Calculated properties

Within r2SCAN molecular dynamics, the recoil ejection of CH from the surface of diamond(111), with one H on each top C atom (15.74 eV of recoil energy imparted along the outward normal to the entire CH moiety, attached via 3 C–C bonds with its C lying 1.10 Å beneath the topmost atom, 0.88 nm² simulation cell, 0 K, single run) is found to have a rise of the CH (at 3.66 fs) of 0.530 Å, a rise of the CH (at 8.2 fs) of 1.04 Å, a rise of the CH (at 15.63 fs) of 1.55 Å, a rise of the CH (at 26.13 fs) of 2.01 Å, a rise of the CH (at 38.13 fs) of 2.52 Å and a rise of the CH (at 50.13 fs) of 3.06 Å.